Computed values

Crystal	Space group	Case	Theory	Remark	Result
low-density a-InGaZnO4 (5.53 g/cm³) with interstitial O	-	at a site where it rests at charge 0 as a peroxide ion, with O bonded to Zn at 2.00 Å, In at 2.16 Å, and O bonded to Zn at 2.06 Å, Zn at 2.11 Å, In at 2.28 Å	r²SCAN	a learned potential made the glass; not checked against measurements, and a related check on crystals missed; the RPA puts such levels lower in energy; one site in one model; includes a lasting rearrangement of the glass	(2-/0) level's depth below the conduction band minimum 0.80 eV
rhombohedral Bi2Te3	-	Mn interstitial	r2SCAN+rVV10 with HSE06 band edges	a lower state may be missing; a further charge may be stable; this method missed its lab check	highest stable defect charge state 2 e; lowest stable charge state 1 e
AlH(CH3)2 adsorbed on Al/Co-terminated CoAl(110) precovered with 14.3 Al per nm²	-	0.91 nm² cell	RPBE//rev-vdW-DF2	the same calculation in rev-vdW-DF2 missed its lab check on clean surfaces; it may split as it lands; an adsorbed state may be short-lived	change in adsorption energy relative to the clean surface (positive = weaker binding) 0.62 eV
Fd-3m Si with [Be_Si] = 1.5×10²¹ cm⁻³ (3.12% of lattice sites)	-	periodic neutral impurities, r2SCAN lattice of the undoped host	r²SCAN	not checked against measurements	change in the hole Fermi energy due to spin-orbit coupling (measured down from the valence band edge, rigid-band undoped host, same hole count) 0.015 eV
Si dangling bond with C, C, N back bonds plus an extra O, near the interface of nitrided SiO2 and 4H-SiC(11-20)	-	interface 2, 0.7 Å inside the 4H-SiC	HSE06	one site in one model	net spin magnetic moment in charge state 0 1 Bohr magnetons; d(O–Si), shortest bond of the O atom, q = 0 1.637 Å; intrinsic atomic orbital (IAO) partial charge of O in charge state 0 -0.52 e; max. Hirshfeld spin per atom (O, q = 0) 0.79 Bohr magnetons
aqueous Si-C hydrolysis of low-k OSG (cluster model SiF3-CH3)	-	1 further explicit water, in pure water, associative path	ωB97M-V/SMD//B3LYP-D4	this method missed its lab check	continuum solvation contribution to ΔG‡ at 25 °C -38.3 kJ/mol; ZPE contribution to ΔG‡ at 25 °C 2.3 kJ/mol
H_O (one H on an O site) in amorphous SnO2	-	mean of the values at the individual sites	DD-PBE0	a learned potential made the glass; not checked against measurements; leaves out levels buried in the valence band, so may be too shallow; some of its traps are shallow in r2SCAN, and may ionise in a larger cell	Ed − EC (filled KS defect level), q = -1 -1.36 eV
zinc-blende ZnS	F-43m, No. 216	S antisite on the Zn site, total magnetic moment 1 μB for q = +1 and 0 μB for q = 0	HSE06	-	(0/+) level relative to the valence band maximum 0.69 eV; (0/+) level's depth below the conduction band minimum 2.69 eV
V_As near the Al2O3/As-terminated GaAs(001) interface	-	0.7 Å into the GaAs from interface 1, the upper As-terminated (001) face of GaAs against Al2O3, at a site bonded to 2 Al + 2 Ga, Fermi level at the VBM of GaAs, against grey As	HISS	one site in one model; the carrier is trapped on other atoms nearby; not checked against measurements	E_form(q = -2) 5.56 eV
HCOOH* → HCOO* + H* on Ru(0001) with 1.9 nm⁻² of preadsorbed 1,3-cyclohexadiene	-	1.59 nm² cell, chd: 1,3-cyclohexadiene	RPBE//rev-vdW-DF2	any barrier to entering the layer is left out	ETS relative to the gas-phase reactant 0.33 eV
bare Ag(111) facet	-	reaction ZnEt2 → ZnEt* + Et* (dissociative adsorption), surface cell area 1.15 nm²	rev-vdW-DF2//r2SCAN+rVV10	not checked against measurements	E_ads before reaction (negative = bound) -0.63 eV; reaction energy with the separated reactants as the zero of energy, to the product -0.44 eV
OH-terminated α-Al2O3(0001) with 15.3 bridging OH nm⁻²	-	band of the rock of CH2 bonded to C and Ru (mixed with the twist of CH2 bonded to C and Ru; the 2nd highest in wavenumber of 3 such; one mode per cell) at the reacting site after the step Ru(dmbd)(CO)3 → Ru(dmbd)(CO)2* + CO (dmbd = 2,3-dimethylbutadiene), 1.4 nm² supercell	PBEsol	not checked against measurements; the product may have lower forms	IR intensity per cell from the dynamic dipole normal to the surface 0.7 km/mol
t-ZrO2:Ho (P42/nmc) with 18.8% Ho on the cation sublattice and 4.69% charge-compensating V_O on the O sublattice	-	0 GPa, Zr26Ho6O61 quasirandom supercell, single configuration	HSE06	the same calculation in r2SCAN+rVV10 missed its lab check; the tetragonal cell is distorted, and is tetragonal only on average; nearer to cubic than to tetragonal	one third of the trace of the static dielectric tensor at fixed strain 31.2; lowest eigenvalue of the clamped static dielectric tensor 28.4; intermediate principal value of the clamped static dielectric tensor 31.8; largest principal low-frequency dielectric constant, clamped (fixed strain) 33.3
Rh(111) with no preadsorbed species	-	band of the C-C stretch of CH bonded to two C and Co (mixed with the bend of CH bonded to two C and Co; the higher in wavenumber of 2 such; 2 modes per cell) at the reacting site after the step CoCp(CO)2 → Co(C5H5)(CO)* + CO*, 1.0 nm² supercell	PBEsol	not checked against measurements; the product may have lower forms	IR intensity per cell from the dynamic dipole normal to the surface 0.0 km/mol
baddeleyite-type HfO2	-	substitutional W on the Hf site neighboring a missing O atom, charge -2, spin 1, on the O site with 3 Hf at a mean 2.08 Å, about C1 symmetry, nucleus: Hf with 6 O at 2.06 to 2.38 Å and 1 W at 2.75 Å, 2.75 Å from the atom with the most spin	DD-PBE0 on HSE06 geometries	the ground state is unsure	atomic spin population (Voronoi partitioning) 0.024 electrons
substitutional Ru on the Si sublattice at the (211) twin boundary in C11b WSi2	-	0.85 nm² per solute atom	PBEsol	not checked against measurements	change in ideal work of separation per segregant atom, Rice-Wang thermodynamic model, segregant remaining at its as-fractured site (negative if embrittling) 1.46 eV
Sc substituting for one Pt atom at a depth of 4.0 Å in Si-terminated PtSi(011)	-	axes chosen so that b < a < c	rev-vdW-DF2	this method missed its lab check on pure metals	formation energy of substitutional Sc on the Pt site (referenced to the elemental solids) 0.31 eV
4H-SiC	P6_3mc, No. 186	missing C atom neighboring a H interstitial, at the k site of C, total magnetic moment 0 μ_B for q = +1 and 1 μ_B for q = 0	DD-r2SCAN	such barriers missed their lab check, and real ones can be far lower	classical thermal barrier for electron capture from the 1D configuration-coordinate model, starting charge state +1 0.70 eV; Eb (Marcus), electron capture, q = +1 0.54 eV; classical activation energy for hole capture at charge 0, from the CC diagram 1.65 eV; Marcus hole-capture barrier, q = 0 1.44 eV
a-Ga-Zn-O (cation ratio Ga:Zn = 2:1)	-	O atom (bonded to 3 Ga; 3.22 Å from the defect) at an O vacancy with one H 3.5 Å away (charge -1; as H on metal; the missing O was bonded to 2 Ga and 1 Zn; the metals nearest to the vacant site are Ga at 1.3 Å, Ga at 1.8 Å, Zn at 2.1 Å, Ga at 3.2 Å and Ga at 3.5 Å)	r²SCAN	not checked against measurements; a learned potential made the glass; metals trap two of the electrons; without the cell's charged background, about 0.2 eV higher per unit of positive charge; with the core hole its sign may differ	O 1s BE shift (initial state only) vs. mean O BE of the defect-free film -0.66 eV; initial-state contribution to the O 1s binding energy shift, referenced to the same atom with no defect present -0.29 eV
w-AlN	-	substitutional B on the Al site neighboring substitutional Li on the Al site, charge 0, spin 1, about C1 symmetry, nucleus: Al with 4 N at 1.87 to 1.91 Å, 4.73 Å from the atom with the most spin	HSE06	the isotropic part lacks core polarization	²⁷Al isotropic hyperfine coupling constant -12.9 MHz; ²⁷Al dipolar hyperfine coupling b (A∥ = a_iso + 2b) 0.53 MHz
La2O3(0001) (hexagonal phase, clean surface)	-	F atom (bonded to C; one of 5 alike) of intact adsorbed hexafluoroacetylacetone (enol), 0.83 nm⁻² coverage	r2SCAN ΔSCF on r2SCAN+rVV10 geometries	not checked against measurements; a little less sure, as it converged slowly	core-level F 1s binding-energy shift (relative to F bonded to C in gaseous Hhfac, a weighted mean over 6 such atoms) -1.78 eV; final-state (screening) part of the F 1s shift (relative to F bonded to C in gaseous Hhfac, a weighted mean over 6 such atoms) -1.13 eV
amorphous oxide with a metal composition of In:Ga:Zn = 2:3:1	-	O atom (bonded to 2 In and 2 Ga; 2.74 Å from the defect) at an O vacancy (charge +2; the missing O was bonded to 1 In and 2 Ga; nearest metals Ga at 1.9 Å, Ga at 2.3 Å, In at 2.5 Å, In at 3.0 Å and Ga at 3.2 Å)	HSE06 on r2SCAN geometries	such values missed their lab check; a learned potential made the glass	¹⁷O QCC (C_Q) -1.85 MHz
gaseous IrH(CH3)Cl3	-	-	ωB97M-V//ωB97X-D3(BJ)	a species has a lower, rearranged form	2S + 1 of the lowest-energy spin state 1
VC	Fm-3m, No. 225	under [100] uniaxial tensile stress	r²SCAN	past the first instability in r2SCAN	ε_trans (⊥ load, ⊥ [010]) at ε_axial = +20% -2.6 %; ε_trans (⊥ load, ⊥ [010]) at ε_axial = +22.5% -2.9 %
hydroxylated monoclinic ZrO2(-111), with 4.5 bridging OH per nm²	-	C atom (bonded to 3 F and C) of intact adsorbed CF3COOH, coverage 0.75 per nm²	r2SCAN on r2SCAN+rVV10 geometries	at best metastable, as a reacted form is lower; a bond of the surface opens	atoms-in-molecules (AIM) charge on C in the ground state 1.83 e; final-state Bader charge of C, including the core-hole charge 0.92 e; screening electrons gained by the adsorbate with the core hole (Bader count, which overstates charge transfer) 0.22
reaction Ru(C6H6)(chd)* → Ru(cyclo[CCHCHCHCHCH])(chd)* + H* on Al-terminated RuAl(100) precovered with 16.1 H per nm²	-	1.61 nm² cell, chd: 1,3-cyclohexadiene	RPBE//rev-vdW-DF2	the barrier may be too high, as the path starts above the reactants' lowest state; it binds differently on the clean surface	transition-state destabilization relative to the clean surface, both energies referenced to the gas (positive = less stable) -0.20 eV
Be on W's site in amorphous W50Si20N30	-	mean over sites	r²SCAN	a learned potential made the glass	local moment on the Be atom 0 Bohr magnetons; shortest Be–X distance (X = any atom) 1.68 Å
gaseous TeH(NHtBu)	-	name: (tert-butylamido)hydridotellurium	binary-encounter-Bethe (BEB) theory on Hartree-Fock orbitals with an ωB97M-V threshold	this method missed its lab check	σ_max (total electron-impact ionization) 18.0 Å²
CaNiIn4	Cmcm, No. 63	-	HSE06	not checked against measurements	ballistic conductance per unit area across the (111) plane 0.527 ×10¹⁵ S/m²; orientation-averaged ballistic conductance per unit area 0.472 ×10¹⁵ S/m²
reaction AlCpI* → AlI* + (Cp)* on Al/Cu-terminated θ-CuAl2(101)	-	-	harmonic transition-state theory on r2SCAN+rVV10//rev-vdW-DF2	the same calculation in rev-vdW-DF2 missed its lab check on barriers	log10(kf/s⁻¹) at 200 °C 8.6; log10(kf/s⁻¹) at 300 °C 9.2; log10(kf/s⁻¹) at 400 °C 9.7; log10(k_rev/s⁻¹) at 300 °C, per site at unit coverages 8.7
interstitial Ag atom in amorphous hydrogenated silicon carbonitride, a-SiCN:H, containing 21 at.% H	-	in the +1 charge state, mean over the most stable site of each cell	r²SCAN	this method missed its lab check; the glass is a bond-switching model; the guest binds to a flaw of the glass in some cells	shortest Ag–X distance (X = any atom) 1.96 Å
Si(111) terminated with one F per outermost Si atom	-	etch step ClF(g) → Cl (on the site's own Si) + F (on the site's own Si), with the surface's Si-Si (the named bond) and Si-F parted, and Si-F formed (the first reaction of ClF near the Si-Si back bond of (*Si)3SiF), surface unit cell of 1.15 nm²	rev-vdW-DF2//r2SCAN+rVV10	not checked against measurements	E_ads before reaction (negative = bound) -0.11 eV; reaction energy with the separated reactants as the zero of energy -3.62 eV